reaction InF2(NH2)(g) + e⁻ → InF2⁺(g) + NH2(g) + 2e⁻ / r2SCAN-D4//ωB97X-D3(BJ) (remark: not checked against measurements) / thermochemical threshold at 0 K 11.74 eV
gas-phase ion-pair formation e⁻ + GeMe3Et → GeMe3⁺ + C2H5⁻ + e⁻ / r2SCAN-D4//ωB97X-D3(BJ) (remark: not checked against measurements) / thermochemical threshold at 0 K 9.78 eV
dissociative electron attachment to gas-phase AsO2Br yielding Br⁻ and AsO2 / r2SCAN-D4//ωB97X-D3(BJ) (remark: not checked against measurements) / thermochemical threshold at 0 K -1.22 eV
dissociative electron attachment to gas-phase AlHBr yielding H⁻ and AlBr / CCSD(T)//ωB97X-D3(BJ) (remark: not checked against measurements) / thermochemical threshold at 0 K 0.78 eV